DFT results

GGA-PBEsol gives the band of the Ge-Si stretch of SiH3 bonded to Ge (mixed with the motion of the slab's own bonds; one mode per cell) at the reacting site after the step SiH3Cl(g) → SiH3* + Cl* (at the two atoms of one dimer (bare Ge and bare Ge)) on Si(001)-2×1 with all other surface sites capped by H (slab model with a cell area of 2.4 nm²) (remark: the product may have lower forms) an average length of the stretching bonds of 2.381 angstrom.
r2SCAN+rVV10 predicts that the band of the symmetric C-H stretch of CH2 bonded to two C (one mode per cell) at the reacting site after the step O-H* + Ru(EtCp)(dmpd) → O-Ru(EtCp)* + Hdmpd (dmpd = 2,4-dimethylpentadienyl) on α-cristobalite SiO2(101) with 4.9 single silanols per nm² (1.6 nm² cell) (remark: the product may have lower forms) has an average length of the stretching bonds of 1.099 angstrom and a Cartesian interatomic force constant along the bond of 28.1 eV/Å².